DFT results

| Formula | Case | Functional | Remark | Smaller of the two phosphorus normal-mode frequencies transverse to the reaction path with the host immobilized [cm^-1] | ν⊥(P) (higher of two modes perpendicular to the path, fixed host) [cm^-1] |
|---|---|---|---|---|---|
| TS for P hopping inward at the tetragonal MoSi2(112) surface with Si termination | 1.2 P atoms/nm², between its most stable site on the surface and that up to 2.15 Å deep | rev-vdW-DF2 | the saddle leads to a state with a displaced host atom | 280 | 324 |